Formula; Symmetry; Method; Electron density-of-states effective mass [m_e]; Effective conduction band density of states (300 K) [cm^-3]; Energy of the next same-spin conduction band above the lowest conduction band [eV]; Separation between the spin-up and spin-down conduction band minima [eV]; Hole effective mass mh* [m_e]; Valence-band density-of-states effective mass [m_e]
K2CeYS4; No. 10; r2SCAN+rVV10; 0.71; 1.5e+19; 0.02; 0.08; 46; 15